Formula & Symmetry & Theory & Result \\
\hline
RbNaOsF6 & P312 & r²SCAN shifted to the HSE06 gap & refractive index at long wavelengths 1.44; electronic permittivity 2.08; refractive index at 589 nm 1.46; birefringence at long wavelengths 0.014; birefringence at 589 nm 0.022; onset of direct absorption at 1 per μm 2.35 eV \\
RbNaSr2Br6 & R3 & r²SCAN+rVV10 shifted to the HSE06 gap & refractive index at long wavelengths 1.67; electronic permittivity 2.79; refractive index at 589 nm 1.70; birefringence at long wavelengths 0.007; birefringence at 589 nm 0.007; Abbe number 36 \\